Calculated properties

According to r2SCAN+rVV10, a surface C atom (bonded to 3 H, and to Cl of the adsorbate; 0.4 Å below the adsorbate-free surface's top heavy atom) beside reacted ClF3 (split into CH3Cl (with CH3 from the slab, with no bond to the surface), CH3F (with CH3 from the slab, with no bond to the surface) and 2 × F (on Si)) on TMS-functionalized α-cristobalite SiO2(101) with 2.4 O-TMS and 2.4 OH per nm² (coverage 0.61 × 10¹⁴ cm⁻²) (remark: one of several forms of this termination; other products may be lower) has a r(C-H) of 1.09 Å and a C–Cl(ads) bond length of 1.79 Å.

According to r2SCAN+rVV10, rutile-structured TiO2 ((110) film strained 50% of the way to the lattice of IrO2, space group Cmm2, the ideal rutile cell's axes a ≤ b) (remark: this method missed its lab check; the cell is polar, so this may be a frozen ferroelectric's response; r2SCAN+rVV10 missed a lab check of how strain shifts anatase's soft mode; undoped rutile TiO2 comes out much too soft) has a wavenumber of the soft transverse optical phonon polarised along a of 130 cm⁻¹, a soft-mode frequency along the b axis of 130 cm⁻¹, an ω_soft (E ∥ c) of 157 cm⁻¹, a soft-mode fraction of the ionic dielectric constant along a of 0.53, a b-axis soft-mode contribution normalized to the b-axis ionic dielectric constant of 0.53 and a soft-mode dielectric strength normalised to the sum over all polar phonons (E ∥ c) of 0.97.